Computed values

Task: estimate the PBE0-D3(BJ) result for the gas-phase reaction TiCl(NMe2)3 → TiCl(NMe2)2 + NMe2 (remark: not checked against measurements).
Answer: bond dissociation enthalpy at 298 K 315.6 kJ mol⁻¹ and reaction entropy ΔSr (298 K, 1 bar) 208 J/(mol K)

Q: What does ωB97M-V//PBE0-D3(BJ) give for the gas-phase reaction Mo(NtBu)2Cl2 → Mo(NtBu)2Cl + Cl?
A: The bond dissociation enthalpy at 298 K is 400.8 kJ mol⁻¹, the ΔG (298 K, 1 bar) is 356 kJ mol⁻¹, the ΔG (500 K, 1 bar) is 325 kJ mol⁻¹ and the ΔG (700 K, 1 bar) is 293 kJ mol⁻¹.

Q: What does r2SCAN-D4//PBE0-D3(BJ) give for the gas-phase reaction TiCl2(NH2)2 → TiCl2(NH2) + NH2 (remark: not checked against measurements)?
A: The bond dissociation enthalpy at 298 K is 344.3 kJ mol⁻¹.

Task: estimate the PBE0-D3(BJ) result for the gas-phase reaction GeMe3(dmp) → GeMe3 + dmp (dmp: 3-dimethylaminopropyl) (remark: not checked against measurements).
Answer: bond dissociation enthalpy at 298 K 312.3 kJ mol⁻¹ and reaction entropy ΔSr (298 K, 1 bar) 203 J/(mol K)

Q: What does r2SCAN-D4//PBE0-D3(BJ) give for the gas-phase reaction ScCp2(NCO) → ScCp2 + NCO (remark: not checked against measurements)?
A: The bond dissociation enthalpy at 298 K is 481.9 kJ mol⁻¹.

Q: What does ωB97M-V//PBE0-D3(BJ) give for the gas-phase reaction YCp2(OEt) → YCp2 + OEt (remark: not checked against measurements)?
A: The bond dissociation enthalpy at 298 K is 481.3 kJ mol⁻¹, the ΔG (298 K, 1 bar) is 427 kJ mol⁻¹, the ΔG (500 K, 1 bar) is 388 kJ mol⁻¹ and the ΔG (700 K, 1 bar) is 349 kJ mol⁻¹.

Task: estimate the PBE0-D3(BJ) result for the gas-phase reaction PMe2(iBu) → PMe2 + iBu.
Answer: bond dissociation enthalpy at 298 K 289.0 kJ mol⁻¹ and reaction entropy ΔSr (298 K, 1 bar) 193 J/(mol K)

Task: estimate the r2SCAN-D4//PBE0-D3(BJ) result for the gas-phase reaction SiMe(NMe2)3 → Si(NMe2)3 + Me.
Answer: bond dissociation enthalpy at 298 K 351.6 kJ mol⁻¹

Task: estimate the r2SCAN-D4//PBE0-D3(BJ) result for the gas-phase reaction InH2(OH) → InH(OH) + H (remark: not checked against measurements).
Answer: bond dissociation enthalpy at 298 K 277.6 kJ mol⁻¹

Task: estimate the ωB97M(2)//PBE0-D3(BJ) result for the gas-phase reaction InCl2 → InCl + Cl (remark: not checked against measurements).
Answer: bond dissociation enthalpy at 298 K 179.6 kJ mol⁻¹

Task: estimate the PBE0-D3(BJ) result for the gas-phase reaction AsH2(SH) → AsH2 + SH (remark: not checked against measurements).
Answer: bond dissociation enthalpy at 298 K 256.0 kJ mol⁻¹ and reaction entropy ΔSr (298 K, 1 bar) 139 J/(mol K)

Q: What does r2SCAN-D4//PBE0-D3(BJ) give for the gas-phase reaction Cu(nacnac)(NCMe) → Cu(nacnac) + MeCN (NCMe: acetonitrile, nacnac: N,N'-dimethyl-2,4-pentanediiminato) (remark: this method missed its lab check)?
A: The bond dissociation enthalpy at 298 K is 108.2 kJ mol⁻¹.

Q: What does CCSD(T)//PBE0-D3(BJ) give for the gas-phase reaction Mo(CF3)Cl5 → MoCl5 + CF3?
A: The bond dissociation enthalpy at 298 K is 43.7 kJ mol⁻¹.

Q: What does CCSD(T)//PBE0-D3(BJ) give for the gas-phase reaction NHF2 → NF2 + H (remark: not checked against measurements)?
A: The bond dissociation enthalpy at 298 K is 309.5 kJ mol⁻¹.

Task: estimate the ωB97M(2)//PBE0-D3(BJ) result for the gas-phase reaction SiCl(OMe)3 → SiCl(OMe)2 + OMe (remark: not checked against measurements).
Answer: bond dissociation enthalpy at 298 K 513.9 kJ mol⁻¹

Task: estimate the r2SCAN-D4//PBE0-D3(BJ) result for the gas-phase reaction Fe(C2H4)(CO)4 → Fe(C2H4)(CO)3 + CO (remark: this method missed its lab check; a ground state's spin is unsure).
Answer: bond dissociation enthalpy at 298 K 171.9 kJ mol⁻¹

Q: What does ωB97M(2)//PBE0-D3(BJ) give for the gas-phase reaction InF3(NH3) → InF3 + NH3 (remark: this method missed its lab check)?
A: The bond dissociation enthalpy at 298 K is 139.4 kJ mol⁻¹.

Q: What does ωB97M(2)//PBE0-D3(BJ) give for the gas-phase reaction Al(NHtBu)3 → Al(NHtBu)2 + NHtBu (remark: not checked against measurements)?
A: The bond dissociation enthalpy at 298 K is 414.4 kJ mol⁻¹.

Task: estimate the PBE0-D3(BJ) result for the gas-phase reaction AlBr3(OH2) → AlBr3 + H2O (remark: this method missed its lab check).
Answer: bond dissociation enthalpy at 298 K 104.6 kJ mol⁻¹ and reaction entropy ΔSr (298 K, 1 bar) 128 J/(mol K)

Q: What does CCSD(T)//PBE0-D3(BJ) give for the gas-phase reaction SnCl4(OMe2) → SnCl4 + Me2O (remark: not checked against measurements)?
A: The bond dissociation enthalpy at 298 K is 36.4 kJ mol⁻¹.

Task: estimate the CCSD(T)//PBE0-D3(BJ) result for the gas-phase reaction TaHCl4 → TaCl4 + H (remark: not checked against measurements).
Answer: bond dissociation enthalpy at 298 K 246.3 kJ mol⁻¹

Task: estimate the ωB97M-V//PBE0-D3(BJ) result for the gas-phase reaction Hf(OMe)3(OEt) → Hf(OMe)3 + OEt (remark: not checked against measurements).
Answer: bond dissociation enthalpy at 298 K 483.4 kJ mol⁻¹, ΔG (298 K, 1 bar) 421 kJ mol⁻¹, ΔG (500 K, 1 bar) 375 kJ mol⁻¹ and ΔG (700 K, 1 bar) 329 kJ mol⁻¹

Q: What does ωB97M(2)//PBE0-D3(BJ) give for the gas-phase reaction PdCl2(cod) → PdCl2 + cod (cod: 1,5-cyclooctadiene) (remark: not checked against measurements; spin-orbit coupling is treated only roughly)?
A: The bond dissociation enthalpy at 298 K is 305.9 kJ mol⁻¹.

Q: What does ωB97M(2)//PBE0-D3(BJ) give for the gas-phase reaction Ge(NMe2)2 → Ge(NMe2) + NMe2 (remark: not checked against measurements)?
A: The bond dissociation enthalpy at 298 K is 292.4 kJ mol⁻¹.

Task: estimate the ωB97M(2)//PBE0-D3(BJ) result for the gas-phase reaction Rh(Me-amd)(CO)2 → Rh(Me-amd)(CO) + CO (Me-amd: N,N'-dimethylacetamidinato) (remark: not checked against measurements).
Answer: bond dissociation enthalpy at 298 K 221.9 kJ mol⁻¹

Q: What does PBE0-D3(BJ) give for the gas-phase reaction BBr3(NH2Me) → BBr3 + MeNH2 (remark: this method missed its lab check)?
A: The bond dissociation enthalpy at 298 K is 140.7 kJ mol⁻¹ and the reaction entropy ΔSr (298 K, 1 bar) is 166 J/(mol K).

Task: estimate the ωB97M(2)//PBE0-D3(BJ) result for the gas-phase reaction Mo(CO)5(CNMe) → Mo(CO)5 + CNMe (CNMe: methyl isocyanide) (remark: this method missed its lab check).
Answer: bond dissociation enthalpy at 298 K 186.6 kJ mol⁻¹

Task: estimate the r2SCAN-D4//PBE0-D3(BJ) result for the gas-phase reaction Rh(acac)(C4H6) → Rh(acac) + butadiene (C4H6: butadiene, acac: acetylacetonato) (remark: not checked against measurements; a ground state's spin is unsure).
Answer: bond dissociation enthalpy at 298 K 326.2 kJ mol⁻¹

Task: estimate the ωB97M(2)//PBE0-D3(BJ) result for the gas-phase reaction Ge(NMe2)2(OiPr)2 → Ge(NMe2)(OiPr)2 + NMe2 (remark: not checked against measurements).
Answer: bond dissociation enthalpy at 298 K 323.6 kJ mol⁻¹

Task: estimate the r2SCAN-D4//PBE0-D3(BJ) result for the gas-phase reaction Pd(acac)2 → Pd(acac) + acac (acac: acetylacetonato) (remark: not checked against measurements).
Answer: bond dissociation enthalpy at 298 K 368.1 kJ mol⁻¹

Task: estimate the CCSD(T)//PBE0-D3(BJ) result for the gas-phase reaction AuMe(PEt3) → AuMe + PEt3.
Answer: bond dissociation enthalpy at 298 K 194.0 kJ mol⁻¹

Q: What does r2SCAN-D4//PBE0-D3(BJ) give for the gas-phase reaction Si(NEt2)4 → Si(NEt2)3 + NEt2 (remark: not checked against measurements)?
A: The bond dissociation enthalpy at 298 K is 367.7 kJ mol⁻¹.